DFT results

trigonal In8WSSe6 in P3m1 / rev-vdW-DF2 / density of electronic states g(E) within roughly 0.4 eV on either side of the Fermi level 0.265 states/eV per atom